Simulation summary

According to r²SCAN, Al1 O6 Ta2 (space group No. 65) has a compression modulus of 254 GPa.
According to HSE06+D3, Ge3 Te4 (space group No. 166) (temperature: 300) (remark: without scattering by electrons; metallic, and in good metals electrons carry most of the heat; the lattice part leaves out scattering by electrons, so may be too high) has a largest principal value of the lattice thermal conductivity tensor at 300 K (HSE06, phonon BTE) of 3.29 W/m-K, a HSE06-BTE average κ_lat at 300 K with no isotope scattering of 2.69 W/m-K, an a-axis lattice thermal conductivity at 300 K (BTE, HSE06) of 3.29 W/m-K, a lattice thermal conductivity κ_b at 300 K from HSE06 BTE calculations of 3.29 W/m-K and a c-axis κ_l at T = 300 K obtained by solving the BTE at the HSE06 level of 1.37 W/m-K.